| formula | space group | case | method | result |
|---|---|---|---|---|
| orthorhombic ordered W0.6Mo0.4N | Amm2, orthorhombic | +0.8% biaxial strain in the (100) plane | DFT (PBEsol) | maximum distance from N to its first-shell neighbors 2.218 Å; strain along the (100) plane normal -0.514 % |
| orthorhombic AlB3N4 | Pmm2, orthorhombic | at 4.5 GPa | PBE+D3(BJ) | maximum distance from N to its first-shell neighbors 1.582 Å; (V − V0)/V0 -9.024 % |
| orthorhombic BiSbN2Cl2 | Cmmm, orthorhombic | - | DFT (PBE) | maximum distance from N to its first-shell neighbors 2.313 Å |
| monoclinic In2ScGa2AlN6 | Cm, monoclinic | +1% uniaxial strain along [001] | DFT (PBEsol) | maximum distance from N to its first-shell neighbors 2.213 Å; mean transverse strain ε_trans -0.310 % |
| orthorhombic Hf3AlN | Cmcm, orthorhombic | - | DFT (PBE) | maximum distance from N to its first-shell neighbors 2.274 Å |
| orthorhombic ordered Sc0.8In0.2N | Immm, orthorhombic | +1.5% biaxial strain in the (001) plane | r2SCAN meta-GGA | maximum distance from N to its first-shell neighbors 2.334 Å; strain along the (001) plane normal -0.718 % |
| orthorhombic MgSiN2 | - | -1.2% uniaxial strain along [010] | DFT (PBEsol) | maximum distance from N to its first-shell neighbors 1.761 Å; mean transverse strain ε_trans 0.402 % |
| orthorhombic In2Al2N3P | Pmm2, orthorhombic | +1.5% uniaxial strain along [100] | DFT-LDA | maximum distance from N to its first-shell neighbors 2.169 Å; mean transverse strain ε_trans -0.505 % |
| Hf2W2N5 | C2/m | +4.5% biaxial strain in the (001) plane | DFT-LDA | maximum distance from N to its first-shell neighbors 2.283 Å; strain along the (001) plane normal -2.960 % |
| monoclinic ordered In0.75Al0.25N | Pm, monoclinic | +1.5% biaxial strain in the (001) plane | r2SCAN meta-GGA | maximum distance from N to its first-shell neighbors 2.227 Å; strain along the (001) plane normal -1.180 % |
| orthorhombic GaAlNP | Pmm2, orthorhombic | -0.5% biaxial strain in the (010) plane | DFT (PBE) | maximum distance from N to its first-shell neighbors 2.090 Å |
| CuAlNBr | I212121 | +1.6% biaxial strain in the (001) plane | DFT (PBEsol) | maximum distance from N to its first-shell neighbors 1.928 Å; strain along the (001) plane normal -1.533 % |